HfF4 (100) surface, ligand transfer F* + AlCl(CH3)2 → Cl* + AlF(CH3)2, which hands Cl to a top Hf atom (originally bonded to 6 F; already with 1 Cl in place of as many F), simulation cell with a 1.52 nm² cross-section parallel to the surface by r²SCAN+rVV10 (remark: the saddle may be that of another motion) → change in zero-point energy from the adsorbed state to the transition state -0.02 eV, zero-point correction to the apparent activation barrier, measured from the separated reactants 0.04 eV
hydrolysis of GeH(SiH3)2–SiH3 (a cluster mimicking SiGe) at the Ge–Si bond promoted by NH3(aq), 1 M etchant, 3 more waters treated explicitly, direct channel with no intermediate adduct, distinct from the lowest-lying path found by ωB97M-V/SMD//B3LYP-D4 (remark: this method missed its lab check; ωB97M-V's barriers for Ge and SiGe are far above those from measured etch rates) → free energy of activation ΔG_act (25 °C, max. rise from reactants or any prior minimum) 179.7 kJ mol⁻¹
defect-free freestanding 1H-MoS2 monolayer with one S atom on it, at its landing site by r²SCAN+rVV10 → out-of-plane distance from the sheet's midplane 3.44 Å, Bader charge q on the S atom -0.11 e, m_S within the PAW augmentation sphere 0.00 Bohr magnetons, shortest distance from the guest S to the sheet's S 1.92 Å, maximum displacement magnitude u_max among sheet atoms 0.05 Å, total magnetization 0.00 Bohr magnetons
amorphous phase of LaAlO3, reaction Al-O + H2 → Al-H + H-O of one molecule with one Al-O bond, for one 1.78 Å Al–O bond chosen for a low-energy transition state, attacked Al bonded to 4 O, leaving O bonded to 3 Al and 1 La at 91°, 92° and 175° to that bond by r²SCAN+rVV10 (remark: a learned potential made the glass; the attacked bond doesn't fully break) → ZPE correction to the barrier measured from the separated reactants (free gas and empty glass) 0.11 eV
H_i in a-In-Si-O (In:Si = 14:1), number of atoms: 152, sample index: 6 by HSE06 (remark: a learned potential made the glass; not checked against measurements; the RPA puts such levels lower in energy) → conduction band minimum minus the (+1/-1) transition level from the lowest formation energy over sites in each charge state (only the hydride included for -1) -1.51 eV
Ge-Ge bond oxidation by aqueous H2O2 in wet etching of germanium (modeled as a GeH2(GeH3)-GeH3 cluster), 1 extra explicit H2O, 1 M etchant, one-step oxidation by PBE0-D3(BJ)/SMD//B3LYP-D4 (remark: this method missed its lab check; the change with temperature is unreliable; another saddle is lower in this method; ωB97M-V's barriers for Ge and SiGe are far above those from measured etch rates) → base-10 logarithm of the per-bond Eyring rate in s⁻¹ at 80 °C and an etchant concentration of 1 mol L⁻¹ -14.5
single rhodium atom on the (100) face of silver by transition-state theory on RPBE with r²SCAN+rVV10's prefactor (remark: the same calculation in r2SCAN+rVV10 missed its lab check on barriers; the prefactor is assumed, and may be tenfold off) → surface exchange rate per path for the adatom at 25 °C 500000 s⁻¹, surface exchange rate per path for the adatom at 100 °C 1.2e+07 s⁻¹, surface exchange rate per path for the adatom at 250 °C 4.2e+08 s⁻¹, surface exchange rate per path for the adatom at 400 °C 3.1e+09 s⁻¹
second intermediate of the Si(CH2SiH3)(OH)2–NHSiH3 cluster (modelling SiCN) during aqueous cleavage of its Si–N bond by OH⁻ with N(CH3)4⁺, 3 further explicit waters, etchant at 1 mol/L, its parts already together, associative path; at this point: adduct by ωB97M-V/SMD//B3LYP-D4 → Wiberg bond index of the Si–N bond to the leaving group 0.38, net atomic charge of the silicon centre from intrinsic atomic orbitals 1.75 e, intrinsic atomic orbital (IAO) charge of the departing nitrogen -0.95 e
sinoite (Si2N2O), carbon-nitrogen pair (CN–NO), charge -1, spin 1/2, about C1 symmetry, nucleus: C with 3 Si at 1.79 to 1.82 Å, part of the defect and with the most spin by DD-PBE0 on HSE06 geometries → carbon-13 contact hyperfine coupling 60.8 MHz, ¹³C anisotropic hyperfine parameter b (A∥ = a + 2b) 65.2 MHz, spin density integrated over the atom's Voronoi cell 0.767 electrons
amorphous 1:1:2 indium-gallium-zinc oxide, Ga atom (bonded to 4 O; 3.34 Å from the defect) at an O vacancy (charge +2; the missing O was bonded to 4 Zn; nearest metals Zn at 2.2 Å, Zn at 2.5 Å, Zn at 2.6 Å, Ga at 3.3 Å and Ga at 3.6 Å) by r2SCAN (remark: such values missed their lab check; a learned potential made the glass) → ⁷¹Ga C_Q 18.7 MHz, quadrupolar asymmetry 0.60
gallium zinc oxide (amorphous, 1 Ga per 5 Zn), O atom (bonded to 4 Zn; 2.90 Å from the defect) at interstitial H (charge -1; as a hydroxyl; nearest metals Zn at 2.4 Å, Zn at 2.5 Å, Zn at 2.6 Å, Zn at 2.6 Å and Zn at 2.8 Å) by HSE06 on r²SCAN geometries (remark: such values missed their lab check; a learned potential made the glass; it may ionize in a larger cell; metals trap two of the electrons, and in HSE06 such forms are almost never as stable as charge +1; includes a lasting rearrangement of the glass) → C_Q (e²qQ/h) of ¹⁷O -1.35 MHz
single nickel atom on the (110) face of iridium by transition-state theory on PBEsol (remark: the same calculation in r2SCAN+rVV10 missed its lab check on barriers; the prefactor is assumed, and may be tenfold off) → surface exchange rate per path for the adatom at 25 °C 9.7e-12 s⁻¹, surface exchange rate per path for the adatom at 100 °C 4.7e-07 s⁻¹, surface exchange rate per path for the adatom at 250 °C 0.10 s⁻¹, surface exchange rate per path for the adatom at 400 °C 92 s⁻¹